Simulation summary

Compound & Symmetry & Theory & Remark & Energy of mixing from Zr2FePd and Sc2FePd in the P4/mmm structure [meV/atom] \\
\hline
Zr3ScFe2Pd2 & I4mm & vdW-DF-cx & doubtful: it includes the strain energy of another functional's geometry & -2.329 \\